## amorphous Si3N4 with 4.3 NH2 and 4.3 NH per nm², reaction N-H* + SiMe3(NMe2) → N-SiMe3* + HNMe2 (first ligand exchange), 1.16 nm² cell
r2SCAN+rVV10 results
remark: its edge-sharing tetrahedra may be unusually reactive; one patch of a glass that a learned potential made
length of the new Si-N bond in the product: 1.74 Å